First-principles data

Within DFT-r2SCAN, substitutional K on the Cu site in amorphous Cu50Ta50 (averaged over sites) (remark: this method missed its lab check; a learned potential made the glass; some hops differ from the host atom's; only 1 site gave a value; sites were chosen for an easy hop of the host's atom) is found to have an activation energy of the vacancy hop relative to Cu's own (barrier difference less binding) of -0.78 eV.